Crystal	System	Method	Remark	log10[uptake rate on Ru(0001) / uptake rate on SiOCH] at 150 °C
bare Ru(0001) vs. methylated a-SiO2 as a SiOCH model (2.8 nm⁻² Si-CH3, 1.4 nm⁻² OH)	initial uptake of tricarbonyl(trimethylenemethane)ruthenium after the inhibitor N,N-dimethylaniline (100 Pa; a layer with a one-molecule gap in each cell wherever it stays), precursor supplied at 10 Pa	transition-state theory on optB88-vdW//r²SCAN+rVV10 (no better than guessing on published processes)	r2SCAN+rVV10 missed its lab check on sticking probabilities; first steps on ideal surfaces, not a film's selectivity; one patch of a glass that a learned potential made; the slab may have a lower form; this approach missed its lab check on selectivity; uptake on Ru(0001) may be too high; uptake on SiOCH may be too low	8.2